Task: estimate the SevenNet-l3i5 (machine-learned potential) result for Rb3AgTe in P63/m.
Answer: formation energy -0.7 eV/atom

Q: What does r2SCAN meta-GGA give for Cd2HgZnSe4 in Amm2?
A: The formation energy is -0.6 eV/atom.

Q: What does BEEF-vdW give for ZrRuNiGa in F-43m?
A: The formation energy is -0.5 eV/atom.

Task: estimate the HSE06 hybrid DFT result for FeRuCuAl3 in I4/mmm.
Answer: formation energy -0.4 eV/atom

Q: What does r2SCAN+rVV10 give for Ge4I5Br3 in Cm?
A: The formation energy is -0.6 eV/atom.

Task: estimate the r2SCAN+D4 result for Ag2CuGaF6 in C2/m.
Answer: formation energy -1.9 eV/atom

Task: estimate the r2SCAN+rVV10 result for ZnMn3Te4 in R3m (remark: not the ground state; doubtful: it includes the strain energy of another functional's geometry).
Answer: formation energy -0.5 eV/atom

Q: What does RPA@r2SCAN give for Ti2SiGe in Cmmm?
A: The formation energy is -0.4 eV/atom.

Q: What does r2SCAN meta-GGA give for AgCuF6 in P312?
A: The formation energy is -1.4 eV/atom.

Q: What does DFT-LDA give for Pb6HgS6Se in R3m (remark: doubtful: it includes the strain energy of another functional's geometry)?
A: The formation energy is -0.3 eV/atom.

Q: What does SCAN give for SnPbSi2O8 in Cmm2 (remark: doubtful: it includes the strain energy of another functional's geometry)?
A: The formation energy is -2.1 eV/atom.

Task: estimate the DFT (PBEsol) result for CaNiGeSi2 in I4mm.
Answer: formation energy -0.5 eV/atom

Q: What does DFT (PBEsol) give for HfSc2Au in P4/mmm?
A: The formation energy is -0.4 eV/atom.

Task: estimate the HSE06 hybrid DFT result for CaAu2Se2 in P-3m1.
Answer: formation energy -0.7 eV/atom

Q: What does WC give for Ga2AlPN2 in P3m1 (remark: doubtful: it includes the strain energy of another functional's geometry)?
A: The formation energy is -0.4 eV/atom.

Task: estimate the DFT (PBEsol) result for Ti5MoAu2 in P-4m2.
Answer: formation energy -0.4 eV/atom

Q: What does PBEsol+D3(BJ) give for PbSi7C8 in F-43m (remark: doubtful: it includes the strain energy of another functional's geometry)?
A: The formation energy is 0.0 eV/atom.

Task: estimate the MACE-MPA-0 (machine-learned potential) result for Zn2InGa3O8 in R-3m.
Answer: formation energy -1.8 eV/atom

Q: What does HSE06 hybrid DFT give for Ra3BaO4 in Cmmm?
A: The formation energy is -2.4 eV/atom.

Q: What does HSE06+D3(BJ) give for TiW3S5Te3 in P3m1?
A: The formation energy is -0.7 eV/atom.

Task: estimate the r2SCAN meta-GGA result for WMoGeSi3 in Amm2.
Answer: formation energy -0.3 eV/atom

Task: estimate the TM result for ScGa2Al3 in P-4m2.
Answer: formation energy -0.2 eV/atom

Q: What does HSE06 hybrid DFT give for TaPt in P4/nmm (remark: doubtful: it includes the strain energy of another functional's geometry)?
A: The formation energy is -0.8 eV/atom.

Task: estimate the r2SCAN meta-GGA result for Ba2PI in R3m.
Answer: formation energy -1.7 eV/atom